MgHgO2 (R-3m)
functional: Boltzmann equation in the hybrid HSE06
HSE06 BTE fraction of phonon thermal conductivity arising from intermode tunneling at 300 K: 1.30 %
ratio of maximum to minimum directional lattice thermal conductivity at 300 K from the Boltzmann transport equation with HSE06: 1.91
lowest directional lattice thermal conductivity at 300 K from the Boltzmann transport equation with HSE06: 13.52 W/m·K
average fractional linewidth Γ/ω at T = 300 K from the HSE06 phonon BTE: 2.59 %
Tr(κ_ph)/3 at 300 K at the HSE06 level: 17.63 W/m·K

ZnAl4As4Se (R3m)
functional: Boltzmann equation in the hybrid HSE06
HSE06 BTE fraction of phonon thermal conductivity arising from intermode tunneling at 300 K: 0.00 %
ratio of maximum to minimum directional lattice thermal conductivity at 300 K from the Boltzmann transport equation with HSE06: 1.84
lowest directional lattice thermal conductivity at 300 K from the Boltzmann transport equation with HSE06: 14.73 W/m·K
average fractional linewidth Γ/ω at T = 300 K from the HSE06 phonon BTE: 0.50 %
Tr(κ_ph)/3 at 300 K at the HSE06 level: 23.0 W/m·K

monoclinic Y2O3 (C2/m)
functional: Boltzmann equation in the hybrid HSE06
HSE06 BTE fraction of phonon thermal conductivity arising from intermode tunneling at 300 K: 13.28 %
ratio of the largest to the smallest principal lattice thermal conductivity at 300 K calculated with the HSE06 hybrid functional: 1.34
HSE06 lattice thermal conductivity along the least conductive direction at 300 K: 3.93 W/m·K
HSE06 average phonon linewidth-to-frequency ratio at 300 K: 3.7 %
HSE06-BTE ⟨κ_l⟩ at 300 K: 4.52 W/m·K
experimental value: Y2O3 (Ia-3): thermal conductivity = 13.4 W/(m K) (single crystal, 298 K)

Sc4Zr3O12 (P-1)
functional: Boltzmann equation in the hybrid HSE06
HSE06 BTE fraction of phonon thermal conductivity arising from intermode tunneling at 300 K: 28.76 %
ratio of maximum to minimum directional lattice thermal conductivity at 300 K from the Boltzmann transport equation with HSE06: 1.29
lowest directional lattice thermal conductivity at 300 K from the Boltzmann transport equation with HSE06: 3.09 W/m·K
average fractional linewidth Γ/ω at T = 300 K from the HSE06 phonon BTE: 3.54 %
Tr(κ_ph)/3 at 300 K at the HSE06 level: 3.45 W/m·K

Cu2SiSe3 (Cc)
functional: Boltzmann equation in the hybrid HSE06
HSE06 BTE fraction of phonon thermal conductivity arising from intermode tunneling at 300 K: 8.59 %
ratio of maximum to minimum directional lattice thermal conductivity at 300 K from the Boltzmann transport equation with HSE06: 1.38
lowest directional lattice thermal conductivity at 300 K from the Boltzmann transport equation with HSE06: 1.67 W/m·K
average fractional linewidth Γ/ω at T = 300 K from the HSE06 phonon BTE: 5.43 %
Tr(κ_ph)/3 at 300 K at the HSE06 level: 1.95 W/m·K

β-CrPO4 (Cmcm)
functional: Boltzmann equation in the hybrid HSE06
HSE06 BTE fraction of phonon thermal conductivity arising from intermode tunneling at 300 K: 0.84 %
average fractional linewidth Γ/ω at T = 300 K from the HSE06 phonon BTE: 0.72 %

GdTaO4 (P2/c)
functional: Boltzmann equation in the hybrid HSE06
HSE06 BTE fraction of phonon thermal conductivity arising from intermode tunneling at 300 K: 4.93 %
average fractional linewidth Γ/ω at T = 300 K from the HSE06 phonon BTE: 1.92 %

Zn2TeS (Cm)
functional: Boltzmann equation in the hybrid HSE06
HSE06 BTE fraction of phonon thermal conductivity arising from intermode tunneling at 300 K: 0.92 %
ratio of maximum to minimum directional lattice thermal conductivity at 300 K from the Boltzmann transport equation with HSE06: 1.25
lowest directional lattice thermal conductivity at 300 K from the Boltzmann transport equation with HSE06: 9.17 W/m·K
HSE06 average phonon linewidth-to-frequency ratio at 300 K: 1.7 %
HSE06-BTE ⟨κ_l⟩ at 300 K: 10.34 W/m·K

AgHg2GaTe4 (I-42m)
functional: Boltzmann equation in the hybrid HSE06
HSE06 BTE fraction of phonon thermal conductivity arising from intermode tunneling at 300 K: 6.63 %
ratio of maximum to minimum directional lattice thermal conductivity at 300 K from the Boltzmann transport equation with HSE06: 1.18
lowest directional lattice thermal conductivity at 300 K from the Boltzmann transport equation with HSE06: 1.05 W/m·K
average fractional linewidth Γ/ω at T = 300 K from the HSE06 phonon BTE: 5.59 %
Tr(κ_ph)/3 at 300 K at the HSE06 level: 1.17 W/m·K

gold selenide (AuSe2) (P2_1/m)
functional: Boltzmann equation in the hybrid HSE06+D3
remark: relaxed again to an a axis 10% shorter than its try's
HSE06 BTE fraction of phonon thermal conductivity arising from intermode tunneling at 300 K: 4.34 %
average fractional linewidth Γ/ω at T = 300 K from the HSE06 phonon BTE: 1.53 %

calcium ruthenium oxide (Ca2Ru3O8) (C2/m)
functional: Boltzmann equation in the hybrid HSE06
HSE06 BTE fraction of phonon thermal conductivity arising from intermode tunneling at 300 K: 2.74 %
HSE06 average phonon linewidth-to-frequency ratio at 300 K: 1.1 %

strontium tantalum vanadium oxide (Sr2TaVO6) (I4/m)
functional: Boltzmann equation in the hybrid HSE06
HSE06 BTE fraction of phonon thermal conductivity arising from intermode tunneling at 300 K: 11.07 %
HSE06 average phonon linewidth-to-frequency ratio at 300 K: 2.8 %

calcium vanadium oxide (Ca2V3O8) (C2/m)
functional: Boltzmann equation in the hybrid HSE06
HSE06 BTE fraction of phonon thermal conductivity arising from intermode tunneling at 300 K: 12.45 %
average fractional linewidth Γ/ω at T = 300 K from the HSE06 phonon BTE: 4.16 %

yttrium aluminum nitride (YAl2N3) (Cmc2_1)
functional: Boltzmann equation in the hybrid HSE06
HSE06 BTE fraction of phonon thermal conductivity arising from intermode tunneling at 300 K: 1.30 %
ratio of maximum to minimum directional lattice thermal conductivity at 300 K from the Boltzmann transport equation with HSE06: 1.37
lowest directional lattice thermal conductivity at 300 K from the Boltzmann transport equation with HSE06: 16.09 W/m·K
HSE06 average phonon linewidth-to-frequency ratio at 300 K: 0.8 %
HSE06-BTE ⟨κ_l⟩ at 300 K: 18.79 W/m·K

magnesium beryllium telluride (MgBeTe2) (I-42d)
functional: Boltzmann equation in the hybrid HSE06
HSE06 BTE fraction of phonon thermal conductivity arising from intermode tunneling at 300 K: 1.00 %
ratio of maximum to minimum directional lattice thermal conductivity at 300 K from the Boltzmann transport equation with HSE06: 1.15
lowest directional lattice thermal conductivity at 300 K from the Boltzmann transport equation with HSE06: 14.77 W/m·K
average fractional linewidth Γ/ω at T = 300 K from the HSE06 phonon BTE: 0.50 %
Tr(κ_ph)/3 at 300 K at the HSE06 level: 16.2 W/m·K

potassium platinum oxide (KPt4O8) (C2/m)
functional: Boltzmann equation in the hybrid HSE06
HSE06 BTE fraction of phonon thermal conductivity arising from intermode tunneling at 300 K: 1.49 %
average fractional linewidth Γ/ω at T = 300 K from the HSE06 phonon BTE: 0.88 %

Y2O2(O2) (C2/m)
functional: Boltzmann equation in the hybrid HSE06
HSE06 BTE fraction of phonon thermal conductivity arising from intermode tunneling at 300 K: 1.16 %
ratio of maximum to minimum directional lattice thermal conductivity at 300 K from the Boltzmann transport equation with HSE06: 1.18
lowest directional lattice thermal conductivity at 300 K from the Boltzmann transport equation with HSE06: 15.14 W/m·K
average fractional linewidth Γ/ω at T = 300 K from the HSE06 phonon BTE: 1.23 %
HSE06-BTE ⟨κ_l⟩ at 300 K: 16.94 W/m·K
average lattice thermal conductivity at 300 K for a grain size of 20 nm (HSE06): 6.41 W/m·K

silver magnesium indium telluride (AgMg2InTe4) (I-42m)
functional: Boltzmann equation in the hybrid HSE06
HSE06 BTE fraction of phonon thermal conductivity arising from intermode tunneling at 300 K: 2.16 %
ratio of maximum to minimum directional lattice thermal conductivity at 300 K from the Boltzmann transport equation with HSE06: 1.03
HSE06 lattice thermal conductivity along the least conductive direction at 300 K: 3.15 W/m·K
average fractional linewidth Γ/ω at T = 300 K from the HSE06 phonon BTE: 1.46 %
HSE06-BTE ⟨κ_l⟩ at 300 K: 3.21 W/m·K

cadmium manganese telluride (Cd2MnTe3) (P3m1)
functional: Boltzmann equation in the hybrid HSE06
HSE06 BTE fraction of phonon thermal conductivity arising from intermode tunneling at 300 K: 1.19 %
HSE06 average phonon linewidth-to-frequency ratio at 300 K: 1.8 %

scandium titanium oxide (Sc2TiO5) (Cmc2_1)
functional: Boltzmann equation in the hybrid HSE06
HSE06 BTE fraction of phonon thermal conductivity arising from intermode tunneling at 300 K: 6.96 %
ratio of maximum to minimum directional lattice thermal conductivity at 300 K from the Boltzmann transport equation with HSE06: 1.24
lowest directional lattice thermal conductivity at 300 K from the Boltzmann transport equation with HSE06: 8.00 W/m·K
average fractional linewidth Γ/ω at T = 300 K from the HSE06 phonon BTE: 2.23 %
Tr(κ_ph)/3 at 300 K at the HSE06 level: 9.2 W/m·K

orthorhombic ZnGeN2
functional: Boltzmann equation in the hybrid HSE06
HSE06 BTE fraction of phonon thermal conductivity arising from intermode tunneling at 300 K: 0.34 %
ratio of maximum to minimum directional lattice thermal conductivity at 300 K from the Boltzmann transport equation with HSE06: 1.08
lowest directional lattice thermal conductivity at 300 K from the Boltzmann transport equation with HSE06: 61.19 W/m·K
average fractional linewidth Γ/ω at T = 300 K from the HSE06 phonon BTE: 0.71 %
Tr(κ_ph)/3 at 300 K at the HSE06 level: 63.7 W/m·K

indium aluminum antimonide (InAlSb2) (P-4m2)
functional: Boltzmann equation in the hybrid HSE06
HSE06 BTE fraction of phonon thermal conductivity arising from intermode tunneling at 300 K: 0.15 %
ratio of maximum to minimum directional lattice thermal conductivity at 300 K from the Boltzmann transport equation with HSE06: 1.28
lowest directional lattice thermal conductivity at 300 K from the Boltzmann transport equation with HSE06: 15.25 W/m·K
average fractional linewidth Γ/ω at T = 300 K from the HSE06 phonon BTE: 0.49 %
HSE06-BTE ⟨κ_l⟩ at 300 K: 18.14 W/m·K
average lattice thermal conductivity at 300 K for a grain size of 20 nm (HSE06): 2.98 W/m·K

Gd5Y3O12 (I212121)
functional: Boltzmann equation in the hybrid HSE06
HSE06 BTE fraction of phonon thermal conductivity arising from intermode tunneling at 300 K: 6.23 %
average fractional linewidth Γ/ω at T = 300 K from the HSE06 phonon BTE: 1.62 %

bismuth oxide (Bi4O7) (P-1)
functional: Boltzmann equation in the hybrid HSE06
HSE06 BTE fraction of phonon thermal conductivity arising from intermode tunneling at 300 K: 50.27 %
ratio of maximum to minimum directional lattice thermal conductivity at 300 K from the Boltzmann transport equation with HSE06: 1.81
lowest directional lattice thermal conductivity at 300 K from the Boltzmann transport equation with HSE06: 0.72 W/m·K
average fractional linewidth Γ/ω at T = 300 K from the HSE06 phonon BTE: 7.67 %
HSE06-BTE ⟨κ_l⟩ at 300 K: 1.00 W/m·K
average lattice thermal conductivity at 300 K for a grain size of 20 nm (HSE06): 0.862 W/m·K